Computed values

crystal, symmetry, case, functional, result
ordered Sb2Se2.25S0.75, "P-1, #2", "(001) slab, top layer 2 Se, then 2 Sb and Se, from the bulk band edges", r2SCAN+rVV10, ionization potential 5.37 eV
θ-Al2O3, -, O monovacancy, DFT-r2SCAN, transition level above valence band (+2/0) 2.42 eV; transition level above valence band (0/-1) 5.64 eV
In3AsP2, "Cc, #9", "P-site Se, site 4a at 0.38 0.42 0.13", DD-RSH-CAM, transition level above valence band (+1/0) 1.12 eV; transition level below conduction band (+1/0) 0.00 eV
CaZn2F6, P-31m, "(10-10) surface, ending in half a plane of CaF2 over Zn", DFT-r2SCAN, filled surface states above valence top 0.30 eV; tensile surface stress averaged over directions -0.3 N/m